We ran PBEsol + Kubo-Greenwood on carbon atoms randomly occupying silicon lattice sites in TiSi2 in Fddd, #70 (Si-site fraction 9%, overall site fraction 6.2/100, no phonons, direction-averaged) (remark: not checked against measurements) and found that its residual resistivity is 58.9 μΩ cm and its residual resistivity per defect concentration is 9.5 μΩ cm per % of sites.
When Al on Hf's site in amorphous Hf41Si11N48 (mean over sites) is calculated with r2SCAN (remark: not checked against measurements; a learned potential made the glass; some hops differ from the host atom's; sites were chosen for an easy hop of the host's atom), the binding energy to a neighbouring Hf vacancy (positive if they attract) is -0.29 eV.
We ran ωB97X-D3(BJ) on gaseous tBuNHNH2 (name: tert-butylhydrazine) and found that its Hirshfeld charge on each CH3 group is 0.00 e, its Hirshfeld charge on the C atom that bears no H is 0.02 e, its Hirshfeld charge on the NH group is -0.06 e and its Hirshfeld charge on the NH2 group is 0.02 e.
We ran PBE0-D3(BJ)//ωB97X-D3(BJ) on gaseous TeOCl2 (name: dichlorooxotellurium) (remark: this method's mean absolute error is over its lab check's limit) and found that its adiabatic electron affinity is 2.77 eV.
When SiCl4_ad → SiCl3_ad + Cl_ad on δ-Ni2Si (100) (Ni-terminated, axes b < a < c) is calculated with harmonic transition-state theory on optB88-vdW//rev-vdW-DF2 (remark: the same calculation in rev-vdW-DF2 missed its lab check on barriers; the saddle is mainly another motion than the bond's breaking), the log10 of the forward rate constant in s⁻¹ (200 °C) is 8.0, the log10 of the forward rate constant in s⁻¹ (300 °C) is 8.8, the log10 of the forward rate constant in s⁻¹ (400 °C) is 9.3, the log10 of the backward rate constant in s⁻¹ (300 °C, per site at unit coverages) is -1.1 and the log10 of the reaction probability per collision from the gas (300 °C) is -0.1.
When Sn substituting for one W atom at a depth of 5.1 Å in Si-terminated tetragonal WSi2(112) is calculated with rev-vdW-DF2, the height of Sn above the clean surface's top atoms is -4.95 Å, the displacement of Sn from the lattice site is 0.16 Å, the distance from Sn to the nearest Si is 2.73 Å, the distance from Sn to the nearest W is 3.11 Å, the Bader charge of Sn is 0.36 e and the largest displacement of a host atom is 0.34 Å.
When the reaction H* + H* → H2(g) (recombinative desorption) at an adatom and the nearest rest atom (Ge-H and Ge-H) on otherwise clean Ge(111)-2×2 with adatoms (1.66 nm² supercell) is calculated with r2SCAN+rVV10 (remark: not checked against measurements; other bonds change too), the reaction energy (to the separated products) is 0.56 eV, the reaction energy (to the adsorbed products, before desorption) is 0.53 eV and the desorption energy of the gaseous product is 0.03 eV.
We ran B3LYP-D4/C-PCM on the second transition state in the aqueous cleavage of the Si-F bond of Si(OH)3-F by acid hydrolysis with H3O⁺ (3 further explicit waters, etchant at 1 mol/L, associative path; at this point: Si-F breaks and 2 H transfers) and found that its Si-F distance (bond to the leaving group) is 2.275 Å and its magnitude of the imaginary frequency is 246 cm-1.
We ran DD-PBE0 on one N atom replacing one O atom in amorphous In-Zn oxide (In:Zn atomic ratio 1:2) (on a fourfold-coordinated O site with Zn (1.92, 1.99, 2.06 Å) and In (2.28 Å) neighbors in the pristine host) (remark: a learned potential made the glass; not checked against measurements, and a related check on crystals missed; a single hole may be bound too weakly; one site in one model) and found that its transition level below conduction band (+1/0) is 0.31 eV, its transition level below conduction band (0/-1) is 0.67 eV, its transition level above valence band (+1/0) is 2.42 eV and its transition level above valence band (0/-1) is 2.06 eV.
We ran one-shot HSE06 on r2SCAN+rVV10 orbitals and geometries on a freestanding (111)-oriented ZrO2 thin film 3 cation layers thick, cut from the ferroelectric orthorhombic Pca2_1 phase (P ∥ c, OH⁻(ads) on the P+ face and H⁺(ads) on the P− face, 1 of each per 46 Å² cell) (remark: not checked against measurements; sensitive to the arrangement of H) and found that its change in ionisation energy from the bare film (from the bulk band edge, mean of both faces) is -0.56 eV.
We ran r2SCAN on an extra Rh atom in hydrogenated amorphous silicon nitride (SiN:H) with 20% H (charge 0, mean over cells) (remark: not checked against measurements; the glass is a bond-switching model; the guest binds to a flaw of the glass in some cells) and found that its barrier to migrate 10 Å from its lowest site is 2.33 eV.
We ran transition-state theory on r2SCAN+rVV10 on the reaction APTES → C9H22NO3Si* + H* (by N-H scission, opening one of the surface's Si-O bonds; APTES = (3-aminopropyl)triethoxysilane) on SiOCH model surface of methylated a-SiO2 (2.8 Si-CH3/nm², 1.4 OH/nm²) (supercell area 1.45 nm², p_gas = 10 Pa) (remark: this method missed its lab check on sticking probabilities; one patch of a glass that a learned potential made; the slab may have a lower form; with estimated vibrations) and found that its log10 of the prefactor of the reaction from the adsorbed state in s⁻¹ (250 °C) is 11.1 and its log10 of the rate constant of the reaction from the adsorbed state in s⁻¹ (250 °C) is -1.2.